Simulation summary

According to r2SCAN meta-GGA, rhombohedral In4PtPd3 (R3, no. 146) has a mean Bader basin volume (Pd) of 18.6 Å³, a mean Bader basin volume (Pt) of 21.6 Å³ and a mean Bader basin volume (In) of 16.4 Å³.
At the r2SCAN meta-GGA level, BaGeTeO6 (P-31c) shows a mean Bader basin volume (Ba) of 25.9 Å³, a mean Bader basin volume (Ge) of 6.2 Å³, a mean Bader basin volume (Te) of 8.7 Å³ and a mean Bader basin volume (O) of 15.2 Å³.
According to r2SCAN meta-GGA, tetragonal Rh2ScCa (P4/mmm, no. 123) has a mean Bader basin volume (Ca) of 12.7 Å³, a mean Bader basin volume (Sc) of 10.1 Å³ and a mean Bader basin volume (Rh) of 24.7 Å³.
According to r2SCAN meta-GGA, MgAg2Zn3 (Fmmm) has a mean Bader basin volume (Mg) of 6.0 Å³, a mean Bader basin volume (Ag) of 20.3 Å³ and a mean Bader basin volume (Zn) of 16.5 Å³.
At the r2SCAN meta-GGA level, orthorhombic GaPd6La2Si (Pmmn, no. 59) shows a mean Bader basin volume (La) of 22.0 Å³, a mean Bader basin volume (Pd) of 20.9 Å³, a mean Bader basin volume (Ga) of 15.6 Å³ and a mean Bader basin volume (Si) of 13.5 Å³.
According to r2SCAN+rVV10, orthorhombic HgAgCs2Br5 (Cmc21, no. 36) has a mean Bader basin volume (Cs) of 37.6 Å³, a mean Bader basin volume (Ag) of 25.0 Å³, a mean Bader basin volume (Hg) of 22.2 Å³ and a mean Bader basin volume (Br) of 38.6 Å³.
According to r2SCAN meta-GGA, hexagonal WScB4 (P6/mmm, no. 191) has a mean Bader basin volume (Sc) of 9.2 Å³, a mean Bader basin volume (W) of 12.1 Å³ and a mean Bader basin volume (B) of 8.4 Å³.
According to r2SCAN+rVV10, monoclinic CeTl2Br2Cl4 (C2/m, no. 12) has a mean Bader basin volume (Tl) of 32.2 Å³, a mean Bader basin volume (Ce) of 17.6 Å³, a mean Bader basin volume (Br) of 36.2 Å³ and a mean Bader basin volume (Cl) of 31.1 Å³.
At the r2SCAN+rVV10 level, orthorhombic CuBi2BaS4 (Cmcm, no. 63) shows a mean Bader basin volume (Ba) of 26.6 Å³, a mean Bader basin volume (Bi) of 23.0 Å³, a mean Bader basin volume (Cu) of 13.9 Å³ and a mean Bader basin volume (S) of 27.0 Å³.
At the r2SCAN meta-GGA level, tetragonal Sn3Ca5H (I4/mcm, no. 140) shows a mean Bader basin volume (Ca) of 16.0 Å³, a mean Bader basin volume (Sn) of 51.6 Å³ and a mean Bader basin volume (H) of 14.2 Å³.
According to r2SCAN meta-GGA, trigonal Pt2Pd7 (P-31m, no. 162) has a mean Bader basin volume (Pd) of 14.6 Å³ and a mean Bader basin volume (Pt) of 16.4 Å³.
According to r2SCAN meta-GGA, orthorhombic La3CaS4 (Cmmm, no. 65) has a mean Bader basin volume (Ca) of 13.6 Å³, a mean Bader basin volume (La) of 22.7 Å³ and a mean Bader basin volume (S) of 29.5 Å³.
At the r2SCAN meta-GGA level, Y8In (I4/mmm) shows a mean Bader basin volume (Y) of 30.4 Å³ and a mean Bader basin volume (In) of 43.7 Å³.
According to r2SCAN meta-GGA, orthorhombic Au3LaSr2 (Cmmm, no. 65) has a mean Bader basin volume (Sr) of 19.8 Å³, a mean Bader basin volume (La) of 22.3 Å³ and a mean Bader basin volume (Au) of 34.3 Å³.
At the r2SCAN meta-GGA level, monoclinic CrCuKSe2S (P21/m, no. 11) shows a mean Bader basin volume (K) of 21.2 Å³, a mean Bader basin volume (Cu) of 12.7 Å³, a mean Bader basin volume (Cr) of 10.2 Å³, a mean Bader basin volume (Se) of 31.3 Å³ and a mean Bader basin volume (S) of 25.4 Å³.
At the r2SCAN+rVV10 level, orthorhombic NiBiAgTe3 (Pnma, no. 62) shows a mean Bader basin volume (Ag) of 20.7 Å³, a mean Bader basin volume (Bi) of 27.5 Å³, a mean Bader basin volume (Ni) of 13.9 Å³ and a mean Bader basin volume (Te) of 31.0 Å³.
At the r2SCAN meta-GGA level, rhombohedral RhBaO3 (R-3m, no. 166) shows a mean Bader basin volume (Ba) of 22.5 Å³, a mean Bader basin volume (Rh) of 10.5 Å³ and a mean Bader basin volume (O) of 12.3 Å³.
According to r2SCAN+rVV10, trigonal Y2Se (P-3m1, no. 164) has a mean Bader basin volume (Y) of 26.4 Å³ and a mean Bader basin volume (Se) of 30.3 Å³.
At the r2SCAN+U level, scheelite CrHoO4 shows a mean Bader basin volume (Ho) of 12.4 Å³, a mean Bader basin volume (Cr) of 7.1 Å³ and a mean Bader basin volume (O) of 12.4 Å³.
According to r2SCAN meta-GGA, hexagonal ZnCu3Ni3 (P63/m, no. 176) has a mean Bader basin volume (Ni) of 11.2 Å³, a mean Bader basin volume (Cu) of 11.3 Å³ and a mean Bader basin volume (Zn) of 11.0 Å³.
At the r2SCAN meta-GGA level, orthorhombic In2Rh3Mg3 (Pmmm, no. 47) shows a mean Bader basin volume (Mg) of 5.9 Å³, a mean Bader basin volume (Rh) of 24.7 Å³ and a mean Bader basin volume (In) of 20.8 Å³.
According to r2SCAN+rVV10, tetragonal AgCs2Br7 (I4/mmm, no. 139) has a mean Bader basin volume (Cs) of 40.6 Å³, a mean Bader basin volume (Ag) of 17.2 Å³ and a mean Bader basin volume (Br) of 35.0 Å³.
According to r2SCAN meta-GGA, Zr2Co3Ga5 (Ibam) has a mean Bader basin volume (Zr) of 14.8 Å³, a mean Bader basin volume (Co) of 14.1 Å³ and a mean Bader basin volume (Ga) of 15.5 Å³.
According to r2SCAN meta-GGA, monoclinic TiZrSi2 (P21/m, no. 11) has a mean Bader basin volume (Zr) of 14.4 Å³, a mean Bader basin volume (Ti) of 11.3 Å³ and a mean Bader basin volume (Si) of 19.7 Å³.